Simulation summary

the gas-phase dissociative electron attachment e⁻ + AlMe2I → AlMe2 + I⁻
functional: CCSD(T)//ωB97X-D3(BJ)
remark: not checked against measurements
0 K thermochemical limit for the reaction: 0.80 eV

gas-phase dissociative electron attachment e⁻ + CoCp(OH2) → Co(OH2)⁻ (as loosely held pieces) + Cp
functional: r2SCAN-D4//ωB97X-D3(BJ)
remark: not checked against measurements
0 K thermochemical limit for the reaction: 2.49 eV

the gas-phase dissociative ionization e⁻ + WO2H(OiPr) → WO2(OiPr)⁺ + H + 2 e⁻
functional: r2SCAN-D4//ωB97X-D3(BJ)
remark: not checked against measurements
0 K thermochemical limit for the reaction: 11.83 eV

HfF4⁻ formation from gaseous HfF4(NH3) by electron-induced dipolar dissociation with loss of NH3⁺
functional: r2SCAN-D4//ωB97X-D3(BJ)
remark: not checked against measurements
0 K thermochemical limit for the reaction: 10.51 eV

electron-impact production of H⁺ from gaseous CaH with neutral Ca and 2 free electrons in the final state
functional: PBE0-D3(BJ)//ωB97X-D3(BJ)
remark: not checked against measurements
0 K thermochemical limit for the reaction: 15.42 eV

the gas-phase dissociative ionization e⁻ + GaCl2(PH3) → GaCl2 + PH3⁺ + 2 e⁻
functional: r2SCAN-D4//ωB97X-D3(BJ)
remark: not checked against measurements
0 K thermochemical limit for the reaction: 10.19 eV

gas-phase dissociative electron attachment e⁻ + Ge(vinyl) → Ge⁻ + C2H3
functional: ωB97M-V//ωB97X-D3(BJ)
remark: not checked against measurements
0 K thermochemical limit for the reaction: 1.86 eV

dissociative electron ionisation of isolated HfCl3(NiPr2) (products: HfCl3, rearranged NiPr2⁺, 2 e⁻)
functional: r2SCAN-D4//ωB97X-D3(BJ)
remark: not checked against measurements
0 K thermochemical limit for the reaction: 9.36 eV

Sb–Br bond cleavage on electron attachment to gas-phase SbBr giving Br⁻ and neutral Sb
functional: r2SCAN-D4//ωB97X-D3(BJ)
remark: not checked against measurements
0 K thermochemical limit for the reaction: -0.57 eV

the gas-phase ion-pair formation e⁻ + OPh → Ph⁺ + O⁻ + e⁻, parent molecule: phenoxyl radical
functional: CCSD(T)//ωB97X-D3(BJ)
remark: not checked against measurements
0 K thermochemical limit for the reaction: 12.18 eV

dissociative electron capture by gaseous ZrCl3(OSiH3) to give ZrCl2(OSiH3) + Cl⁻
functional: B2GP-PLYP-D3(BJ)//ωB97X-D3(BJ)
remark: not checked against measurements
0 K thermochemical limit for the reaction: 1.52 eV

the gas-phase ion-pair formation e⁻ + SiFCl → SiF⁺ + Cl⁻ + e⁻
functional: ωB97M-V//ωB97X-D3(BJ)
remark: not checked against measurements
0 K thermochemical limit for the reaction: 8.32 eV